First-principles data

Calculations on XeIF7 (110) on a Si (100) substrate, fit 2 with r²SCAN+rVV10 yield a work of separation (WoS) of 2.90 J/m^2, a minimum atom–atom distance between film and substrate of 1.60 Å and an interface dipole potential of 1.43 eV.

With r²SCAN+rVV10, we obtain for CaPtO3 (110) on a cubic C (100) substrate a work of separation (WoS) of 3.63 J/m^2, a minimum atom–atom distance between film and substrate of 1.31 Å and an interface dipole potential of -0.633 eV.

With r²SCAN+rVV10 with HSE06 band edges, we obtain for P (010) covered by YF3 (010) a valence-band edge of YF3 above that of P of -6.00 eV and a conduction-band edge of YF3 above that of P of 3.92 eV.

Calculations on Cmc21 Si2N2O(010) on R-3m RbSmSe2(10-14) with r²SCAN+rVV10 with HSE06 band edges (remark: 4f levels left out) yield a valence-band edge of Si2N2O above that of RbSmSe2 of -0.936 eV and a conduction-band edge of Si2N2O above that of RbSmSe2 of 3.20 eV.

Calculations on Cmcm InI(001) on P63/mmc MoTe2(0001) with r²SCAN+rVV10 with HSE06 band edges yield a valence-band edge of InI above that of MoTe2 of 0.294 eV and a conduction-band edge of InI above that of MoTe2 of 0.502 eV.

Calculations on P21/c As2Se3(010) on Pm-3m Sr3BiN(110) with r²SCAN+rVV10 with HSE06 band edges yield a valence-band edge of As2Se3 above that of Sr3BiN of -1.49 eV and a conduction-band edge of As2Se3 above that of Sr3BiN of -0.251 eV.

With HSE06 + SOC, we obtain for an In0.1875Al0.3125Ga0.5As/In0.125Al0.125Ga0.75As heterostructure, pseudomorphic on GaAs(001) a conduction-band edge of In0.125Al0.125Ga0.75As above that of In0.1875Al0.3125Ga0.5As of -0.180 eV, a valence-band edge of In0.1875Al0.3125Ga0.5As above that of In0.125Al0.125Ga0.75As of -0.0900 eV, a calculated band gap of In0.1875Al0.3125Ga0.5As of 1.55 eV and a calculated band gap of In0.125Al0.125Ga0.75As of 1.28 eV.

With r²SCAN+rVV10, we obtain for Pnma ScAlO3(001) on C2/m Ca3V2O8(100) a work of separation (WoS) of 1.87 J/m^2, a minimum atom–atom distance between film and substrate of 2.08 Å and an interface dipole potential of 0.648 eV.

Calculations on InP (110) covered by AlF3 (10-14) with r²SCAN+rVV10 with HSE06 band edges yield a valence-band edge of AlF3 above that of InP of -6.60 eV and a conduction-band edge of AlF3 above that of InP of 2.77 eV.

Calculations on PtTe2 (0001) on a SrSiO3 (11-1) substrate, fit 3 with r²SCAN+rVV10 yield a minimum atom–atom distance between film and substrate of 2.45 Å and an interface dipole potential of 0.265 eV.

With r²SCAN+rVV10 with HSE06 band edges, we obtain for Ag2ZnSnS4 (001) covered by K2O (111) a valence-band edge of K2O above that of Ag2ZnSnS4 of 0.549 eV and a conduction-band edge of K2O above that of Ag2ZnSnS4 of 2.44 eV.

Calculations on BaNiO3 (11-20) covered by BaHCl (001) with r²SCAN+rVV10 with HSE06 band edges yield a valence-band edge of BaHCl above that of BaNiO3 of 1.20 eV and a conduction-band edge of BaHCl above that of BaNiO3 of 2.43 eV.